DFT results

Ba₂PtSe (R3̄m, #166)
functional: r2SCAN+rVV10
specific isochoric heat capacity c_v at T = 298 K: 0.179 J/(g K)

CaHf₄(PO₄)₆ (R3̄, #148)
functional: DFT-r2SCAN
specific isochoric heat capacity c_v at T = 298 K: 0.433 J/(g K)

BaCu2O3 (Cmmm)
functional: DFT-r2SCAN
specific isochoric heat capacity c_v at T = 298 K: 0.404 J/(g K)

LiLaO2 (P21/c)
functional: DFT-r2SCAN
specific isochoric heat capacity c_v at T = 298 K: 0.461 J/(g K)

MnFe₂F₆ (P4₂/mnm, #136)
functional: r2SCAN+U
specific isochoric heat capacity c_v at T = 298 K: 0.696 J/(g K)

ordered Cd₀.₅Zn₀.₅CoF₄ (Cmmm, #65)
functional: r2SCAN+U
specific isochoric heat capacity c_v at T = 298 K: 0.580 J/(g K)

Mn₂InTaO₆ (R3, #146)
functional: r2SCAN+U
specific isochoric heat capacity c_v at T = 298 K: 0.396 J/(g K)

MgSn(PO4)2 (C2/m)
functional: DFT-r2SCAN
specific isochoric heat capacity c_v at T = 298 K: 0.577 J/(g K)

RbCuO (I4/mmm, #139)
functional: DFT-r2SCAN
specific isochoric heat capacity c_v at T = 298 K: 0.396 J/(g K)

BaLaZrN₃ (P2₁/m, #11)
functional: DFT-r2SCAN
specific isochoric heat capacity c_v at T = 298 K: 0.312 J/(g K)

ZnAl2Se2S2 (C2)
functional: DFT-r2SCAN
specific isochoric heat capacity c_v at T = 298 K: 0.451 J/(g K)

spinel MgRh2O4 (Fd-3m)
functional: DFT-r2SCAN
specific isochoric heat capacity c_v at T = 298 K: 0.432 J/(g K)

PdRuF₆ (R3̄, #148)
functional: DFT-r2SCAN
specific isochoric heat capacity c_v at T = 298 K: 0.515 J/(g K)

orthorhombic ZnGeN2 (Pna21)
functional: DFT-r2SCAN
specific isochoric heat capacity c_v at T = 298 K: 0.424 J/(g K)

As₂SeS₂ (P2₁/c, #14)
functional: r2SCAN+rVV10
specific isochoric heat capacity c_v at T = 298 K: 0.391 J/(g K)

rhodochrosite (MnCO3) (R-3c)
functional: r2SCAN+U
specific isochoric heat capacity c_v at T = 298 K: 0.685 J/(g K)